Computed values

Compound & Symmetry & Case & measured & Theory & Remark & Heat of formation [eV atom⁻¹] \\
\hline
intermetallic MnCo & P-6m2, hexagonal & - & - & PBEsol & - & -0.03 \\
L1₂-ordered Pt3Ag & - & - & - & PBEsol & - & 0.03 \\
CdZn3O4 & Pm & - & - & rSCAN & doubtful: it includes the strain energy of another functional's geometry & -1.50 \\
PtHg & P4/mmm & - & - & MACE-MPA-0 (machine-learned potential) & - & 0.05 \\
ZnInGe & F-43m & - & - & PBEsol & - & 0.19 \\
rutile-type tantalum dioxide & - & - & - & PBEsol & - & -2.68 \\
ZnTa2O6 & P42/mnm & - & - & PBE & doubtful: it includes the strain energy of another functional's geometry & -2.61 \\
Pd2Ge & Pnma & - & - & PBE & - & -0.51 \\
titanium molybdenum nitride (Ti3Mo2N5) & R-3m, rhombohedral & - & - & SCAN & doubtful: it includes the strain energy of another functional's geometry & -1.27 \\
iron lead tantalum oxide (FePb2TaO6) & Fm-3m, cubic & - & - & PBE & not the ground state & -1.75 \\
ScI3O9 & P63, hexagonal & - & - & SevenNet-0 (machine-learned potential) & - & -1.05 \\
magnesium zinc hafnium oxide (MgZn3HfO6) & R3m, rhombohedral & - & - & SevenNet-l3i5 (machine-learned potential) & - & -2.16 \\
ZnCo6P4 & P-6m2 & - & - & r²SCAN & - & -0.43 \\
W2SSe2Te & P3m1, trigonal & - & - & LDA & - & -0.56 \\
tin lead silicide (Sn2Pb3Si3) & R3m, rhombohedral & - & - & LDA & - & 0.34 \\
CdSnS2 & P-6m2 & - & - & LDA & doubtful: it includes the strain energy of another functional's geometry & -0.31 \\
SrPbNbTiO6 & I-4, tetragonal & - & - & PBEsol & doubtful: it includes the strain energy of another functional's geometry & -2.88 \\
magnesium zinc tin oxide (MgZnSn2O6) & R3, rhombohedral & - & - & LDA & - & -2.15 \\
SnGe2SiO8 & Cmm2, orthorhombic & - & - & PBEsol & doubtful: it includes the strain energy of another functional's geometry & -1.92 \\
cadmium mercury selenide (CdHgSe2) & P-4m2, tetragonal & - & - & PBEsol & - & -0.40 \\
Al4Sb3As & P3m1 & - & - & PBE & - & -0.21 \\
MoTaC2 & P-3m1 & - & - & PBE & - & -0.10 \\
cubic lead titanate & - & relaxed from Pmmm & PbTiO3 (tetragonal, P4mm): formation enthalpy = -1145.2 kJ/mol, or -2.3738 eV/atom (298 K) & PBE+rVV10L & - & -2.40 \\
Mg3S2Se & Immm, orthorhombic & - & - & PBEsol & - & -1.40 \\